DFT results

An ordered monolayer of the alcohol C18H38O (R-OH → RO* + ½ H2, R = octadecyl) on clean Cu(111) single-crystal surface (surface density 3.64 molecules per nm², 1 in each cell) was studied in optB88-vdW on rev-vdW-DF2 geometries (remark: this kind of calculation missed its lab check; such changes were mostly too negative; noisy by about 0.05 eV), where its work-function modification Δϕ due to the coating equals -1.50 eV.